Computed values

1. Sc₂O₂ClBr [Pmm2, #25]: rVV10 calculated minimum vertical band gap 3.344 eV
2. ZnSnPSb [Cc], (010) surface, 8.4 Å film: HSE06 hybrid DFT calculated minimum vertical band gap 1.381 eV
3. Al₃PAsSb [C222₁, #20]: DFT-LDA calculated minimum vertical band gap 1.152 eV
4. SrPtO₃ [R3̄, #148], (112̄0) surface, thickness t = 8.3 Å: r²SCAN+D3(BJ) calculated minimum vertical band gap 1.075 eV
5. Ga₃Al₂NP₄, (010) surface slab, ~8 Å thick, indexed on the ordered crystal's axes: r2SCAN meta-GGA calculated minimum vertical band gap 1.890 eV
6. HfS2Br2 [C2/m]: HSE06+D3 calculated minimum vertical band gap 2.633 eV
7. SnPt₃S₂Se₆ [Pm, #6], freestanding sheet, 2L: HSE06+D3 calculated minimum vertical band gap 1.614 eV
8. SrCF [C2/m, #12], (010) surface, thickness t = 4.1 Å: HSEsol calculated minimum vertical band gap 4.772 eV
9. Mg₂V₂O₇ [C2/m, #12]: HSE06 hybrid DFT calculated minimum vertical band gap 4.358 eV
10. Sn₂HgS₃ [I4/mmm, #139], (100) surface, thickness t = 3.9 Å: HSE03+SOC calculated minimum vertical band gap 2.119 eV
11. Ba₄SiCl₄ [C2/m, #12], (010) surface, thickness t = 9.3 Å: MS1 calculated minimum vertical band gap 0.717 eV
12. Cs₂PbCl₂Br₂ [I4/mmm, #139], (001) surface, thickness t = 8.9 Å: HISS+SOC calculated minimum vertical band gap 2.594 eV